Calculated properties

crystal  space group  theory  real part of the relative permittivity at 633 nm  imaginary part of the dielectric function at 633 nm
ordered TlCuSe$_{0.5}$S$_{1.5}$  #5  r2SCAN  3.2  8.6